crystal; symmetry; case; method; remark; result
polar orthorhombic HfO2; No. 29; substitutional magnesium on the hafnium site, charge -1, spin 1/2, about C1 symmetry, nucleus: Hf with 7 O at 2.02 to 2.26 Å, 2.26 Å from the atom with the most spin; PBEsol on HSE06 geometries; "this charge is never the stable one; the electron may be partly the host's own; the isotropic part lacks core polarization"; "¹⁷⁷Hf Fermi contact hyperfine interaction -12.5 MHz; ¹⁷⁷Hf dipolar HFC A_dip (A∥ = A_iso + 2A_dip) -0.41 MHz"
a-InGaZnO (In:Ga:Zn = 1:3:6); -; "O atom (bonded to 1 Ga and 3 Zn; 3.16 Å from the defect) at an O vacancy holding one H (charge +1; as H on metal; the missing O was bonded to 4 Zn; nearest metals Zn at 1.8 Å, Zn at 2.1 Å, Zn at 2.7 Å, Zn at 2.8 Å and Ga at 3.5 Å)"; r²SCAN; "such values missed their lab check; a learned potential made the glass"; "¹⁷O QCC (C_Q) 0.90 MHz; asymmetry parameter η of the electric field gradient tensor 0.66"